* Tl2Sn2O7 in Fd-3m: HSEsol calculated least direct gap 0.75 eV, density 9.25 g/cm³, energy above competing phases 57 meV/atom
* La2NiOsO6 in P21/c: r2SCAN calculated least direct gap 0.55 eV